DFT results

Crystal & Space group & Case & Functional & Result \\
\hline
monoclinic Sc2SSeTe & P21/m & - & r2SCAN+D3(BJ) & lowest zone-center optical phonon frequency (negative if imaginary) 61.16 cm⁻¹ \\
Ca$_2$AgInTe$_4$ & I$\bar{4}$2m & - & r²SCAN & lowest zone-center optical phonon frequency (negative if imaginary) 29.84 cm⁻¹; average lattice thermal conductivity at 300 K 0.744 W m-1 K-1; in-plane (⊥ c) lattice thermal conductivity at 300 K 0.862 W m-1 K-1; κ$_L$,c(300 K) 0.508 W m-1 K-1; lattice thermal conductivity (κ$_{xx}$ + κ$_{yy}$ + κ$_{zz}$)/3 at 300 K with one isotope per element 0.747 W m-1 K-1 \\
InSiTe$_3$ & P$\bar{3}$1m & under biaxial strain of +2.4% in the (0001) plane, other dimensions fixed & r2SCAN+D3(BJ) & lowest zone-center optical phonon frequency (negative if imaginary) 37.21 cm⁻¹ \\
ReCoB$_2$ & Amm2 & - & PBEsol & lowest zone-center optical phonon frequency (negative if imaginary) 139.6 cm⁻¹ \\
tetracalcium trialuminate & I$\bar{4}$3m & - & HSE06 & lowest zone-center optical phonon frequency (negative if imaginary) 76.90 cm⁻¹ \\
Pt$_2$IrSi$_3$ & P4/mmm & - & r²SCAN & lowest zone-center optical phonon frequency (negative if imaginary) 25.32 cm⁻¹ \\
strontium metatantalate & C2/m & - & r²SCAN & lowest zone-center optical phonon frequency (negative if imaginary) 106.0 cm⁻¹; average lattice thermal conductivity at 300 K 7.237 W m-1 K-1; lattice thermal conductivity (κ$_{xx}$ + κ$_{yy}$ + κ$_{zz}$)/3 at 300 K with one isotope per element 7.247 W m-1 K-1 \\
MgCd$_4$Se$_2$Te$_3$ & R3m & at 6 GPa & r²SCAN & lowest zone-center optical phonon frequency (negative if imaginary) 12.13 cm⁻¹ \\